DFT results

[DFT-PBEsol] In2GaAlO6 (#8): E_f = -2.0 eV atom⁻¹
[RPA@r2SCAN] Mn5Pt (#189): E_f = -0.1 eV atom⁻¹
[DFT (LDA)] Pb3Sc2O6 (#139) (remark: doubtful: it includes the strain energy of another functional's geometry): E_f = -2.3 eV atom⁻¹
[MACE-MPA-0 (machine-learned potential)] Ba2Mg2AgAu3Zn2 (#5): E_f = -0.4 eV atom⁻¹
[DFT-HSE06] KAlTe2 (Immm): E_f = -0.9 eV atom⁻¹
[DFT (LDA)] RbKS (#62): E_f = -1.2 eV atom⁻¹
[DFT-r2SCAN] Sr2NiAg (#194): E_f = -0.1 eV atom⁻¹
[MS1] GaAl5P5Sb (#156): E_f = -0.6 eV atom⁻¹
[PET-OMat-S (machine-learned potential)] NbAl3CN3 (#156): E_f = -0.7 eV atom⁻¹
[RPA@r2SCAN] NbCd3 (Pm-3m): E_f = 0.1 eV atom⁻¹
[RPA@r2SCAN] LaLiCdAs2 (#156): E_f = -1.0 eV atom⁻¹
[SevenNet-0 (machine-learned potential)] YSc2Al2N5 (#160): E_f = -1.5 eV atom⁻¹